Computed values

Q: What does Boltzmann equation in the hybrid HSE06 give for V2Zn2CuO8 in P-1?
A: The κC/(κP + κC) at 300 K (phonon BTE, HSE06) is 6.34 % and the mode-averaged relative phonon linewidth ⟨Γ/ω⟩ (HSE06 + BTE, 300 K) is 2.54 %.

Task: estimate the DFT (r2SCAN) result for NiMgF6 in Fm-3m.
Answer: bulk modulus 85 GPa